Simulation summary

When rock-salt zinc monoxide (Fm-3m, cubic) is calculated with r2SCAN+rVV10 (remark: doubtful), the hole effective mass (harmonic mean over directions) is 0.778 mₑ. As measured, ZnO (P63mc) has a hole mass of 0.59 m_e (overall value).
When LuZn3PAs2 (P-6m2, hexagonal) (+0.5% uniaxial strain along [0001]) is calculated with PET-OMAD-S (machine-learned potential), the cell volume per atom is 25 Å³/atom.